With r²SCAN+rVV10, we obtain for monoclinic PbTi2O6 (space group C2/m) a cell volume per atom of 11.9 Å³ per atom.
With r²SCANh, we obtain for InGaF4 (space group Pnma) a cell volume per atom of 14.4 Å³ per atom.
With DFT (r2SCAN), we obtain for tetragonal Ni6BP2 (space group I4/mmm) a cell volume per atom of 10.9 Å³ per atom.
Calculations on GaAlN2 (space group I-42d) with r²SCAN+rVV10 yield a cell volume per atom of 10.8 Å³ per atom.